Calculated properties

| compound | space group | theory | remark | E_form [eV per atom] |
|---|---|---|---|---|
| In3PAs2 | I4/mmm | HSE06 | doubtful: it includes the strain energy of another functional's geometry | -0.05 |
| Ti2NbN3 | Immm | HSE06 | - | -1.58 |
| Mo4ZnGeC2 | P-6m2 | r²SCAN | - | -0.07 |
| In4PAsSb2 | R3m | LAK | doubtful: it includes the strain energy of another functional's geometry | -0.33 |
| Mg2CdZnSe4 | Amm2 | OFR2 | - | -0.99 |
| LaPtP | P6_3/mmc | r²SCAN | - | -1.56 |
| ZnPS3 | C2/m | rVV10 | - | -0.52 |
| Ga4Al2BSb7 | R3m | MS-B86bl | doubtful: it includes the strain energy of another functional's geometry | 0.00 |